* orthorhombic BaSi2, biaxially strained by +0.75% in the (010) plane: r2SCAN harmonic mean of the directional hole effective masses 0.540 m0, elastic strain energy 0.560 meV atom⁻¹, mean in-plane normal stress in the tension-positive convention 0.453 GPa
* CaNbVO6 (space group Cm), +4.5% shear strain between [010] and [100]: TASK (remark: doubtful) harmonic mean of the directional hole effective masses 3.877 m0
* C3H5N9 (space group P-1), -2% biaxial strain in the (001) plane: r2SCAN+D3(BJ) (remark: doubtful) harmonic mean of the directional hole effective masses 5.303 m0
* monoclinic C5FeS5 (space group C2/c), under 6 GPa pressure: rVV10 harmonic mean of the directional hole effective masses 1.199 m0
* triclinic C4H4O2 (space group P-1), under 2 GPa pressure: LDA (remark: doubtful) harmonic mean of the directional hole effective masses 2.650 m0
* orthorhombic PtS4Sn (space group Pma2): LAK harmonic mean of the directional hole effective masses 0.954 m0
* tetragonal BeCu2GeS4 (space group I-4): PBEsol harmonic mean of the directional hole effective masses 0.433 m0
* BaTa2S6 (space group C2/m): mTASK harmonic mean of the directional hole effective masses 0.708 m0
* orthorhombic GeHf2O8Sn (space group Pmmm): r2SCAN harmonic mean of the directional hole effective masses 1.691 m0, ΔE relative to the Immm configuration 12.02 meV atom⁻¹
* triclinic C7H7ClO4 (space group P-1), biaxially strained by +3% in the (010) plane: r2SCAN+D3(BJ) (remark: doubtful) harmonic mean of the directional hole effective masses 5.360 m0
* chalcopyrite-type CuN2P: mTASK harmonic mean of the directional hole effective masses 2.333 m0, optical transition energy (median) 9.523 eV
* cubic BaKP (space group F-43m): PBEsol (remark: doubtful) harmonic mean of the directional hole effective masses 1.206 m0
* Al6Si5 (space group R-3c): SCAN harmonic mean of the directional hole effective masses 0.370 m0
* rhombohedral CGe (space group R3m): r2SCAN harmonic mean of the directional hole effective masses 0.379 m0
* orthorhombic LaLuMgO4 (space group Aem2), under 2 GPa pressure: r2SCAN (remark: doubtful) harmonic mean of the directional hole effective masses 1.840 m0
* beta-tridymite SiO2 (space group P63/mmc): GLLB-SC (remark: doubtful) harmonic mean of the directional hole effective masses 1.677 m0
* orthorhombic Ag4BaCaGe2S8 (space group P222): PBEsol (remark: doubtful: the gap is so narrow that the bands may be inverted) harmonic mean of the directional hole effective masses 0.364 m0
* orthorhombic Mg4Se5Sn4Te3 (space group Cmm2): rev-vdW-DF2 harmonic mean of the directional hole effective masses 0.224 m0
* monoclinic C24H14N2O2Se2 (space group P21/c): r2SCAN+D3(BJ) (remark: doubtful: two programs disagree under rVV10) harmonic mean of the directional hole effective masses 3.491 m0
* Zn2Pb4I11Br (space group Pm): vdW-DF-C09 harmonic mean of the directional hole effective masses 1.473 m0
* monoclinic C7H3F2As (space group P21/m), under 2 GPa pressure: vdW-DF2 harmonic mean of the directional hole effective masses 2.278 m0
* Li2CaMgBr6 (space group R3): vdW-DF harmonic mean of the directional hole effective masses 1.101 m0
* rhombohedral LiO6ScSn2 (space group R3): N12-SX (remark: doubtful) harmonic mean of the directional hole effective masses 4.449 m0
* A-La2O3, applied [1-100]–[0001] shear of +1.5%: r2SCAN (remark: doubtful) harmonic mean of the directional hole effective masses 1.656 m0